| Formula | System | Theory | R(As-Cl), central atom-ligand [angstrom] | R(As-N), central atom-ligand [angstrom] | Central As atomic charge from intrinsic atomic orbitals [e] | QTAIM atomic charge q(As) at the central atom [e] |
|---|---|---|---|---|---|---|
| gaseous AsCl2(hmds) | hmds: bis(trimethylsilyl)amido | PBE0-D3(BJ) | 2.212 | 1.807 | 0.87 | 1.44 |